DFT results

1. amorphous InGaZnO4 of low density (5.24 g/cm³), O atom (bonded to 1 In, 2 Ga and 1 Zn at 1.90 to 2.28 Å), defect-free, quenched sample 2: HSE06 on r²SCAN geometries (remark: such values missed their lab check; a learned potential made the glass) ¹⁷O quadrupole coupling C_Q (eQV_zz/h) 4.90 MHz